At the DD-r²SCAN level, sulfur replacing silicon (S_Si) in 4H-carborundum (at a cubic (k) Si lattice site, total spin moment 1 μB in the -1 charge state and 0 μB in the -2 charge state) (remark: such values missed their lab check) shows an emission linewidth at 0 K for hole capture by the -2 charge state of 0.41 eV.

According to harmonic transition-state theory on r²SCAN+rVV10//rev-vdW-DF2, the reaction W((CH3)3CN)2(N(CH3)2)2* + H* → W((CH3)3CN)2(N(CH3)2)* + HN(CH3)2* on W(110) (remark: the same calculation in rev-vdW-DF2 missed its lab check on barriers) has a log10 of the forward rate constant in site⁻¹ s⁻¹ at 200 °C and unit coverages of -2.5, a log10 of the forward rate constant in site⁻¹ s⁻¹ at 300 °C and unit coverages of 0.4, a log10 of the forward rate constant in site⁻¹ s⁻¹ at 400 °C and unit coverages of 2.5 and a log10 of the backward rate constant in site⁻¹ s⁻¹ at 300 °C and unit coverages of -1.9.

At the transition-state theory on HSE06-D3(BJ)//r²SCAN+rVV10 level, the reaction C4H12NSi* + H2 → C4H13NSi + H* at a full inhibitor layer of bis(dimethylamino)dimethylsilane (bound by SiMe2(NMe2)2 + H* → SiC4H12N* + C2H7N; 3.1 per nm²) on amorphous Ta2O5 with 4.7 OH/nm² (10 Pa gas pressure, 1.27 nm² cell) (remark: r2SCAN+rVV10 missed its lab check on layers' densities and losses; from a constrained structure, not a true saddle; one patch of a glass that a learned potential made; the slab has a lower form; with estimated vibrations) shows a log10 of the first-order rate constant for reaction of the adsorbed species, in s⁻¹, at 250 °C of -13.6.

According to scalar-relativistic r²SCAN, the isolated neutral Ge–I diatomic system (putative electronic ground state) has an excitation energy from the lowest to the next electron configuration found at 0.8 Å of 0.29 eV and an excitation energy from the lowest to the next electron configuration found at 0.9 Å of 0.78 eV.

At the HSE06 ΔSCF on r²SCAN+rVV10 geometries level, a C atom (in C11H13Hf; bonded to H, 2 C and Hf; one of 10 alike) of the adsorbed product of the step O-H* + HfCp2Me2 → O-Hf(C5H5)2Me* + CH4 on hydroxylated m-HfO2(-111) slab with 2.3 singly coordinated and 2.3 bridge-bonded OH groups per nm² of surface (adsorbate coverage of 0.76 per nm²) (remark: not checked against measurements; the product may have lower forms) shows a core-level C 1s binding-energy shift (relative to C bonded to H, 2 C and Hf in gaseous HfCp2Me2) of -0.49 eV.

At the DFT-r2SCAN level, a Zn atom (bonded to 4 O; 3.84 Å from the defect) at an O vacancy holding one H (charge -1; as H on metal; the missing O was bonded to 4 Zn; nearest metals Zn at 1.3 Å, Zn at 1.7 Å, Zn at 1.7 Å, Zn at 2.8 Å and In at 3.3 Å) in amorphous In-Zn-O with In:Zn = 1:3 (remark: such values missed their lab check; a learned potential made the glass; it may ionize in a larger cell; metals trap two of the electrons, and in HSE06 such forms are almost never as stable as charge +1; includes a lasting rearrangement of the glass) shows a C_Q(⁶⁷Zn) of -23.7 MHz and a η (EFG) of 0.28.

At the DFT-HSE06 level, the carbon-vacancy pair (C_O–V_O) in monoclinic hafnium zirconate [Pc, no. 7] (polar orthorhombic phase, Hf and Zr in alternate (001) planes, charge -1, spin 1/2, on the O site with 1 Hf and 2 Zr at a mean 2.11 Å and the O site with 2 Hf and 2 Zr at a mean 2.19 Å, about C1 symmetry, nucleus: O with 2 Hf at 2.03 to 2.12 Å and 1 Zr at 2.17 Å, 3.19 Å from the atom with the most spin) (remark: this charge is never the stable one) shows a smallest-magnitude principal value of the ¹⁷O hyperfine tensor of -10.5 MHz, an oxygen-17 hyperfine interaction tensor eigenvalue with the middle absolute value of -10.6 MHz, a ¹⁷O A-tensor eigenvalue of largest magnitude of -21.0 MHz and a core-polarization contribution to the ¹⁷O isotropic hyperfine coupling constant of 2.52 MHz.

According to ωB97M-V//ωB97X-D3(BJ), gaseous CF3CH(CF2)OH (remark: not checked against measurements) has an adiabatic electron affinity EA_ad of 1.74 eV.